DFT results

1. Br-substituted 2H-WSe2 (P63/mmc, 2.08% of Se replaced, N_Br = 6.7×10²⁰ cm⁻³), layered bulk, neutral dopants in a periodic supercell, undoped r2SCAN+rVV10 lattice parameters, without SOC: LAK on r²SCAN+rVV10 geometries (remark: not checked against measurements) carrier group velocity at the Fermi surface divided by that of the pristine host band, corrected for the array's zone folding 0.90, fraction of spectral weight remaining in the unfolded band at the Fermi surface (FS) 83 %, Br character of the band at the Fermi surface 2.3 %, host band weight on the substitution site before doping (at the Fermi surface) 0.5 %
2. Bi-doped β-Ga2O3 (C2/m, 1.67% of Ga sites substituted, 6.3×10²⁰ cm⁻³), neutral dopant in a periodic supercell, site coordinated by 6 O, undoped r2SCAN lattice parameters, without SOC: DFT (r2SCAN) (remark: not checked against measurements) doped-to-undoped conduction band velocity ratio at the filling level for one electron per dopant, corrected for supercell band folding 0.96, spectral weight retained by the unfolded CB at the energy that one electron per dopant would fill it to 92 %, Bi contribution to the conduction band at the energy reached by filling it with one electron per dopant 0.9 %, replaced-atom character of the undoped conduction band at the energy corresponding to a filling of one electron per dopant 0.9 %
3. InAlP2 (space group P-4m2) with 12.5% of the Al atoms replaced by Zn (1.4×10²¹ cm⁻³), ordered alloy, periodic dopants in charge state q = 0, undoped lattice parameters from r2SCAN, w/o SOC: DFT (r2SCAN) (remark: not checked against measurements) carrier group velocity at the Fermi surface divided by that of the pristine host band, corrected for the array's zone folding 1.03, fraction of spectral weight remaining in the unfolded band at the Fermi surface (FS) 76 %, Zn character of the band at the Fermi surface 4.5 %, host band weight on the substitution site before doping (at the Fermi surface) 0.7 %
4. AlAs (F-43m) with Si on 1.56% of the As sites (3.4×10²⁰ cm⁻³), periodic array of neutral dopants, at the undoped r2SCAN lattice, no spin-orbit coupling: TASK on r²SCAN geometries (remark: not checked against measurements; its carriers are neither clearly free nor bound) relative valence-band velocity after folding correction, at a hole filling of one per dopant 0.83, Bloch character retained by the unfolded valence band at the energy to which one hole per dopant would empty it 62 %, share of the band on Si in the valence band at the level that one hole per dopant would reach 12 %, share of the band on the replaced atom before doping, valence band, at the level that one hole per dopant would reach 1.3 %
5. Cd-site-doped CdTe (F-43m) with 2.3×10²⁰ Na atoms per cm³ (1.56% of that sublattice), periodically arranged neutral impurities, cell dimensions from r2SCAN+rVV10 for the undoped crystal, no spin-orbit interaction: LAK on r²SCAN geometries (remark: not checked against measurements) carrier group velocity at the Fermi surface divided by that of the pristine host band, corrected for the array's zone folding 0.94, fraction of spectral weight remaining in the unfolded band at the Fermi surface (FS) 94 %, Na character of the band at the Fermi surface 0.1 %, host band weight on the substitution site before doping (at the Fermi surface) 0.3 %
6. Ga-site-doped GaP (F-43m) with 7.7×10²⁰ Sn atoms per cm³ (3.12% of that sublattice), regularly spaced neutral dopants, constrained to the pristine r2SCAN cell, no SO coupling: LAK on r²SCAN geometries (remark: not checked against measurements) carrier group velocity at the Fermi surface divided by that of the pristine host band, corrected for the array's zone folding 0.95, fraction of spectral weight remaining in the unfolded band at the Fermi surface (FS) 85 %, Sn character of the band at the Fermi surface 9.4 %, host band weight on the substitution site before doping (at the Fermi surface) 1.9 %
7. In-site-doped InSb (F-43m) with 4.5×10²⁰ Tl atoms per cm³ (3.12% of that sublattice), periodically arranged neutral impurities, cell dimensions from r2SCAN+rVV10 for the undoped crystal, no spin-orbit interaction: HSE06 on r²SCAN geometries (remark: not checked against measurements) doped-to-undoped conduction band velocity ratio at the filling level for one electron per dopant, corrected for supercell band folding 1, spectral weight retained by the unfolded CB at the energy that one electron per dopant would fill it to 98 %, Tl contribution to the conduction band at the energy reached by filling it with one electron per dopant 4.4 %, replaced-atom character of the undoped conduction band at the energy corresponding to a filling of one electron per dopant 1.7 %
8. Se-doped cubic BN (F-43m) with 3.12% of the N sites substituted (2.7×10²¹ cm⁻³), regularly spaced neutral dopants, constrained to the pristine r2SCAN cell, no SO coupling: LAK on r²SCAN geometries (remark: not checked against measurements) carrier group velocity at the Fermi surface divided by that of the pristine host band, corrected for the array's zone folding 0.98, fraction of spectral weight remaining in the unfolded band at the Fermi surface (FS) 83 %, Se character of the band at the Fermi surface 6.7 %, host band weight on the substitution site before doping (at the Fermi surface) 1.2 %
9. F-43m AlP with [Cd_Al] = 1.5×10²¹ cm⁻³ (6.25% of Al sites), regularly spaced neutral dopants, constrained to the pristine r2SCAN cell, no SO coupling: HSE06 on r²SCAN geometries (remark: not checked against measurements; the mass is rough, as the band is strongly mixed) carrier group velocity at the Fermi surface divided by that of the pristine host band, corrected for the array's zone folding 0.96
10. wurtzite CdS (P63mc) with Cl on 1.39% of the S sites (2.8×10²⁰ cm⁻³), periodic array of neutral dopants, at the undoped r2SCAN+rVV10 lattice, no spin-orbit coupling: DFT (r2SCAN) (remark: not checked against measurements) carrier group velocity at the Fermi surface divided by that of the pristine host band, corrected for the array's zone folding 0.99, fraction of spectral weight remaining in the unfolded band at the Fermi surface (FS) 98 %, Cl character of the band at the Fermi surface 0.7 %, host band weight on the substitution site before doping (at the Fermi surface) 0.7 %
11. cubic BN (F-43m) with S on 1.56% of the N sites (1.3×10²¹ cm⁻³), periodic array of neutral dopants, at the undoped r2SCAN lattice, no spin-orbit coupling: DFT (r2SCAN) (remark: not checked against measurements) carrier group velocity at the Fermi surface divided by that of the pristine host band, corrected for the array's zone folding 0.97, fraction of spectral weight remaining in the unfolded band at the Fermi surface (FS) 97 %, S character of the band at the Fermi surface 5.3 %, host band weight on the substitution site before doping (at the Fermi surface) 0.6 %
12. SiGe (F-43m) with V on 6.25% of the Si sites (1.5×10²¹ cm⁻³), ordered alloy, periodic array of neutral dopants, at the undoped r2SCAN lattice, no spin-orbit coupling: HSE06 on r²SCAN geometries (remark: not checked against measurements; its carriers are neither clearly free nor bound) relative valence-band velocity after folding correction, at a hole filling of one per dopant 0.75, Bloch character retained by the unfolded valence band at the energy to which one hole per dopant would empty it 64 %, share of the band on V in the valence band at the level that one hole per dopant would reach 14 %, share of the band on the replaced atom before doping, valence band, at the level that one hole per dopant would reach 2.5 %
13. Cl-doped GaN (P63mc, 2.78% of N sites substituted, 1.2×10²¹ cm⁻³), regularly spaced neutral dopants, constrained to the pristine r2SCAN cell, no SO coupling: TASK on r²SCAN geometries (remark: not checked against measurements) carrier group velocity at the Fermi surface divided by that of the pristine host band, corrected for the array's zone folding 0.92, fraction of spectral weight remaining in the unfolded band at the Fermi surface (FS) 77 %, Cl character of the band at the Fermi surface 0.7 %, host band weight on the substitution site before doping (at the Fermi surface) 1.7 %
14. Te-site-doped CdTe (F-43m) with 4.5×10²⁰ N atoms per cm³ (3.12% of that sublattice), periodically arranged neutral impurities, cell dimensions from r2SCAN+rVV10 for the undoped crystal, no spin-orbit interaction: LAK on r²SCAN geometries (remark: not checked against measurements) carrier group velocity at the Fermi surface divided by that of the pristine host band, corrected for the array's zone folding 0.94, fraction of spectral weight remaining in the unfolded band at the Fermi surface (FS) 92 %, N character of the band at the Fermi surface 1.9 %, host band weight on the substitution site before doping (at the Fermi surface) 2.6 %
15. Ge-site-doped SiGe (F-43m) with 7.3×10²⁰ Zn atoms per cm³ (3.12% of that sublattice), ordered alloy, periodic dopants in charge state q = 0, undoped lattice parameters from r2SCAN, w/o SOC: DFT (r2SCAN) (remark: not checked against measurements; the band is ill-defined at some k-points) carrier group velocity at the Fermi surface divided by that of the pristine host band, corrected for the array's zone folding 0.96, fraction of spectral weight remaining in the unfolded band at the Fermi surface (FS) 70 %, Zn character of the band at the Fermi surface 9.4 %, host band weight on the substitution site before doping (at the Fermi surface) 1.9 %
16. Pb-doped In2O3 (Ia-3, 4.8×10²⁰ cm⁻³, 1.56% of In sites substituted), neutral dopant in a periodic supercell, site coordinated by 6 O, undoped r2SCAN lattice parameters, site symmetry 2, without SOC: LAK on r²SCAN geometries (remark: not checked against measurements; another form is close in energy, and other methods may prefer it; the mass is rough, as the band is strongly mixed) carrier group velocity at the Fermi surface divided by that of the pristine host band, corrected for the array's zone folding 0.73